DFT-r2SCAN run on alpha-AlCe₃ finished: mass per unit volume = 7.03 g/cm^3, energy above the lowest-energy combination of other phases = 17 meV atom⁻¹, cohesive energy E_c = 4.09 eV per atom, DOS at E_F = 1.79 per eV per atom; vs experiment: density 6.342 g/cm³ (hexagonal, X-ray density)
DFT-r2SCAN run on YFeB2 (Pnma), (101) surface finished: E_vac − E_F = 2.66 eV
r2SCAN, against HSE06's band edges run on β-gallium oxide (C2/m), interstitial Ag atom finished: deepest defect transition level, from the nearer of the VBM and CBM = 1.16 eV
DFT-r2SCAN run on Ba₅Bi₅O₁₃ (C2) finished: E_f = -2.01 eV per atom
RPBE run on α-molybdenum digermanide(102) surface finished: E_vac − E_F = 4.27 eV
r2SCANh run on Be₁₆OS₇Te₈ (I-4) finished: net magnetic moment μ = 0.00 μB per atom
an optimally tuned hybrid (PBE-based) run on bismuth niobate (Pnna) finished: tuned percentage of short-range HF exchange = 21.3 %, spread of the WF selected for tuning = 1.19 Å²
DFT-r2SCAN run on Mg3RhIn (Cmcm), (170) surface finished: E_vac − E_F = 3.72 eV
DFT-r2SCAN run on AgNTi₃ (Cmcm), neutral missing N atom finished: change in total supercell magnetisation on introducing a vacancy = 0.00 μB
r2SCAN+rVV10 run on Al2SbP (R3m) finished: shear elastic modulus = 40 GPa, modulus of elasticity in tension = 100 GPa
r2SCAN+rVV10 run on Al₄Ca (I4/mmm) finished: E_f = -0.21 eV per atom
DFT-r2SCAN run on Al₈O₂₈PdSi₇ (P1) finished: net magnetic moment μ = 0.00 μB per atom